We ran RPBE//rev-vdW-DF2 on Ti(CH3CH(CH3)OH)(CH3CH(CH3)O)2(NH2) adsorbed on N/Ti-terminated TiN(100) (remark: the same calculation in rev-vdW-DF2 missed its lab check) and found that its formation energy (against Ti(s), CH4(g), H2O(g), NH3(g) and H2(g)) is 5.20 eV.

When the point defect Rh(Al) in cubic RhAl (Pm-3m) is calculated with r2SCAN meta-GGA, the relaxation volume (108-site supercell) is 2.5 Å³ and the Bader charge of the antisite Rh atom is -0.41 e.

When a Si dangling bond (backed by three N) (charge +1; 0.6 Å into the amorphous Si3N4 from the interface at the N face (000-1) of Al0.25Ga0.75N; nearest its centre are Si at 0.0 Å, N at 1.7 Å and N at 1.8 Å) in a stack of Si₃N₄/Al₀.₂₅Ga₀.₇₅N structure with polar interfaces is calculated with PBEsol on HSE06 geometries (remark: atoms' shifts narrowly missed their lab check; one small model of the interface), the initial-state Si 2p binding-energy shift caused by the defect (one atom 0.0 Å from the defect's centre) is 1.10 eV, the initial-state N 1s binding-energy shift caused by the defect (one atom 1.7 Å from the defect's centre) is 0.25 eV, the initial-state N 1s binding-energy shift caused by the defect (one atom 1.8 Å from the defect's centre, the lower in value of 2 sorts there) is 0.37 eV, the initial-state N 1s binding-energy shift caused by the defect (one atom 1.8 Å from the defect's centre, the higher in value of 2 sorts there) is 0.57 eV, the initial-state N 1s binding-energy shift caused by the defect (one atom 1.9 Å from the defect's centre) is 1.77 eV and the initial-state Ga 2p binding-energy shift caused by the defect (one atom 2.5 Å from the defect's centre) is 0.96 eV.

We ran ωB97X-V on the WOF₄ + Si₂H₆ → WH(O)F₃ + SiH₃SiH₂F TS (ligand exchange, gas phase) (S = 0 pathway) and found that its W-F distance (breaking bond) is 2.11 Å, its W-F Mayer bond order (breaking bond) is 0.40, its Si-H distance (breaking bond) is 1.71 Å, its Si-H Mayer bond order (breaking bond) is 0.45, its W-H distance (forming bond) is 1.85 Å and its W-H Mayer bond order (forming bond) is 0.48.

When SiH adsorbed on Si-terminated C49-TiSi2(021) (axes a < c < b) is calculated with rev-vdW-DF2 (remark: this method missed its lab check), the formation energy (against SiH4(g) and H2(g)) is -0.66 eV.

We ran HSE06 hybrid DFT on the point defect V(La) in A-La₂O₃ (charge 0, spin 1/2, about C1 symmetry, nucleus: La with 7 O at 2.28 to 2.79 Å, 2.63 Å from the atom with the most spin) (remark: a lower, rearranged state exists; the state is in doubt; the isotropic part lacks core polarization) and found that its isotropic ¹³⁹La hyperfine coupling a is -9.19 MHz and its axial ¹³⁹La hyperfine coupling b (A∥ = a + 2b) is 0.55 MHz.

We ran r2SCAN meta-GGA on the P(C)–V(C) center in 4H-SiC (4H polytype, -1 charge state, C site with 4 Si neighbors at 1.88–1.90 Å) (remark: such values missed their lab check; the frozen core may make Si's shifts 10 to 20% too large) and found that its initial-state Si 2p binding-energy shift from the perfect crystal (one atom 4.6 Å from the defect's centre, the higher in value of 2 sorts there) is -0.60 eV.

We ran a collision-limit estimate on ωB97M(2)//PBE0-D3(BJ) on the gas-phase reaction Ta(nBu)Cl4 → TaCl4 + nBu (remark: not checked against measurements) and found that its log10 of an upper bound on the high-pressure rate constant in s⁻¹ (200 °C) is -4.7, its log10 of an upper bound on the high-pressure rate constant in s⁻¹ (300 °C) is -0.3 and its log10 of an upper bound on the high-pressure rate constant in s⁻¹ (400 °C) is 2.8.